Calculated properties

We ran DFT-r2SCAN on Co3Pd (P63/mmc) and found that its atomic volume is 12 Å³/atom.
When RbKNb2O6 (Cm) is calculated with r2SCANh, the net spin moment is 0.0 μ_B/atom.